Simulation summary

Q: What does r2SCAN+U give for CoVO4 in Cmcm?
A: The cobalt electric field gradient (V_zz) is -1.22 ×10²¹ V/m², the η_Q(Co) is 0.69, the size of the Co NMR quadrupolar coupling C_Q is 12.4 MHz, the highest pure quadrupole resonance frequency of cobalt is 2.53 MHz, the vanadium electric field gradient (V_zz) is 3.41 ×10²¹ V/m² and the η_Q(V) is 0.32.